Simulation summary

Formula, Case, Functional, Remark, "Difference in log10 uptake rate between Si3N4 and SiO2 (250 °C, first minus second)"
"a-Si3N4 (4.3 NH2/nm², 4.3 NH/nm²) vs. a-SiO2 (4.1 OH/nm²)", "initial uptake of MoCl5 after the inhibitor bis(dimethylamino)dimethylsilane (100 Pa; a layer with a one-molecule gap in each cell wherever it stays), precursor at 10 Pa", transition-state theory on optB88-vdW//r²SCAN+rVV10 (no better than guessing on published processes), "r2SCAN+rVV10 missed its lab check on sticking probabilities; first steps on ideal surfaces, not a film's selectivity; one patch of a glass that a learned potential made; the slab has a lower form; this approach missed its lab check on selectivity", 4.1